Within HSE06@PBE, As2Sb2SeTe5 (space group Pm) (-1% (001) biaxial strain) (remark: doubtful: the k-points may have missed a band edge, or a crossing of bands) is found to have a theoretical smallest direct gap of 0.410 eV. Within PET-OMat-S (machine-learned potential), In2AsSb (space group R3m) is found to have a volume of 33 Å³ per atom. MnCo4Ni3 (space group P-4m2) was studied in MACE-MPA-0 (machine-learned potential), where its shear modulus (Hill average) equals 100.6 GPa, its Young's modulus (Hill average) equals 253.8 GPa, its elastic constant C11 equals 259.6 GPa, its elastic constant C12 equals 129.4 GPa, its elastic constant C13 equals 137.6 GPa and its elastic constant C33 equals 273.5 GPa. GeSi3 (space group R3m) (uniaxial strain ∥ [0001]: +2.4%) was studied in GGA-PBE, where its theoretical smallest direct gap equals 1.276 eV. ZrTi2N3 (space group P-3m1) (pressure: 2.5 GPa) was studied in GGA-PBEsol (remark: without LO-TO splitting), where its highest zone-center phonon equals 598 cm⁻¹. In3Ga (space group Cmmm) (pressure: 1 GPa) was studied in GGA-PBE, where its density of states within about 0.2 eV of the Fermi level equals 0.455 states/eV per atom. TiTaO4 (space group P-4m2) (at 4 GPa) was studied in GGA-PBEsol, where its lattice constant a equals 3.443 Å, its lattice constant c equals 4.990 Å, its density equals 8.219 g/cm³, its mean distance to the nearest neighbour equals 1.975 Å, its shortest distance from Ti to its first shell of neighbours equals 1.984 Å and its longest distance from Ti to its first shell of neighbours equals 1.984 Å. PtAuHg2Ge2 (space group R-3m) was studied in SevenNet-l3i5 (machine-learned potential), where its formation energy equals -0.1 eV per atom. W2Mo2S3Se5 (space group Pm) (+2.4% (001) biaxial strain) was studied in GFN1-xTB (tight binding), where its volume equals 19 Å³ per atom. Within PET-OMAD-S+D3(BJ) (machine-learned potential), AuAgTe4 (space group P2/c) (remark: doubtful: it relaxed to a cell whose proportions differ from the given one's by over 8%) is found to have a lowest optical phonon at the zone centre (negative if imaginary) of 45.15 cm⁻¹. FeCrSi2 (space group P2_1) (uniaxial strain ∥ [100]: +1.5%) was studied in GGA-PBEsol, where its volume equals 11 Å³ per atom. TiMoN2 (space group P6_3/mmc) (pressure: 4 GPa) was studied in revPBE+SOC, where its density of states within about 0.2 eV of the Fermi level equals 0.605 states/eV per atom. A 2D sheet of InBr (indium monobromide) was studied in GGA-PBE, where its electron affinity equals 2.6 eV. Within GLLB-SC, monoclinic lithium metaborate (pressure: 6 GPa) (remark: doubtful) is found to have a hole mass (harmonic mean over directions) of 3.180 m_e. Mn2PBr (space group R3m) was studied in rev-vdW-DF2, where its magnetic moment equals 0.5 μB per atom. MgHgSeTe (space group R3m) was studied in GGA-PBEsol (remark: without LO-TO splitting), where its highest zone-center phonon equals 248 cm⁻¹.